r²SCAN run on Nb2Si3C5 in R3m, at 6 GPa finished: density of states within about 0.2 eV of the Fermi level = 0.197 states/eV per atom
r²SCAN run on orthorhombic TiTaCu6 in Pmm2, +3.6% shear strain between [100] and [001] finished: density of states within about 0.2 eV of the Fermi level = 0.454 states/eV per atom, energy relative to the unstrained cell = 2.351 meV/atom, shear stress = 1.572 GPa